One Kr atom in low-density a-SiO2 (at one cell's limiting aperture, a ring window of 8 Si and 8 O atoms, centered 2.36 Å from the closest atom of the undeformed glass, nearest contact Kr–O 2.78 Å) was studied in r²SCAN+rVV10 (remark: not checked against measurements; the glass is a bond-switching model), where its barrier to permeation (highest point of the easiest path through the glass, relative to the free gas) equals 1.00 eV, its barrier to diffusion (highest point of the easiest path through the glass, relative to the lowest site) equals 1.25 eV and its zero-point correction to the barrier to permeation equals 0.02 eV.